Computed values

1. Au₃Li₇ (C2/m): GGA-PBEsol mean density of states in a window of roughly ±0.2 eV centred on EF 0.326 states/eV per atom
2. MnF3 (Pm-3m), spins ferromagnetic: LDA mean density of states in a window of roughly ±0.4 eV centred on EF 0.144 states/eV per atom, spin polarisation near the Fermi level 99.44 %, largest local magnetic moment (spin contribution) 3.276 μB [measured: MnF3 (monoclinic, C2/c): ordered moment = 4 μB (for Mn, 4.2 K)]
3. LaAlTa₂O₈ (P2): r²SCAN computed band-gap energy 4.14 eV
4. NaLiCrO₄ (I-4): evGW0@r²SCAN computed smallest direct gap 7.025 eV
5. W₂FeB₂ (P4/mbm): PBEsol+DMFT largest persistent d-electron local moment in the paramagnet 1.381 μB, largest equal-time local magnetic moment of any d shell 2.068 μB
6. Pd₂PtNiSi₄ (Amm2): PET-OMat-S (machine-learned potential) softest optical mode frequency at q = 0 (negative if unstable) 81.95 cm^-1
7. HT-cuprous cyanide, with the lattice vectors of AgCN: r²SCAN+D3(BJ) mean nearest-neighbour (NN) spacing 1.449 Å, mean distance between the copper site and the 2 closest atoms 2.027 Å
8. Sc6SnGeTe4 (C2/m): GGA-PBEsol volume 23.9 Å³ per atom
9. BaYLiTe₃ (P2₁/m): r²SCAN0 computed band-gap energy 2.44 eV
10. C14H10N4O4 (P-1), -2.4% uniaxial strain along [100]: rVV10 computed band-gap energy 2.41 eV
11. Rb₃NbSe₂Te₂ (Fmm2): r²SCAN+rVV10+SOC computed band-gap energy 1.56 eV
12. CSe2 (Pnma), at 2 GPa: B1WC computed smallest direct gap 2.819 eV